Calculated properties

Within PBEsol on rescaled r²SCAN geometries, an added oxygen atom in amorphous Ru46W28N26 (one cell, most stable site, distances to neighboring W atoms 1.95, 2.11 and 2.15 Å, without ZPE correction) (remark: not checked against measurements; a site's energy may be too low, if the glass itself settled; a most stable site has a host atom moved to another place, and a lower one may have been missed; a learned potential made the glass) is found to have an E_sol (most stable site, per atom, vs. triplet O2 gas) of -2.51 eV.

Within PW6B95-D3(BJ)//ωB97X-D3(BJ), the gas-phase complex formed between TaI5 and CH3CH(CH3)OH before protolysis releases HI and leaves Ta(CH3CH(CH3)O)I4 (S = 0) (remark: not checked against measurements) is found to have a ΔH_298 with respect to the isolated reactants of -86.3 kJ mol⁻¹.

Within r²SCAN+rVV10, the reaction H2S(g) → SH* + H* (dissociative adsorption) at facing atoms of two dimer rows (bare Si and bare Si) on clean silicon (001) surface with a 2×1 reconstruction (cell cross-section 2.36 nm² parallel to the surface) is found to have a ΔZPE‡ (transition state minus adsorbed state) of -0.10 eV, a difference in zero-point energy between the transition state and the separated reactants of -0.02 eV and a zero-point vibrational energy (ZPVE) correction to the adsorption energy of the reactant before it reacts of 0.08 eV.

An ordered monolayer of the amine C4H11N (R-NH2 → RNH2*, R = butyl) on clean tantalum (110) surface was studied in optB88-vdW on rev-vdW-DF2 geometries (remark: this kind of calculation missed its lab check), where its coverage Γ of lowest E per molecule (tested at 3.72, 4.35 and 5.21) equals 3.72 molecules/nm².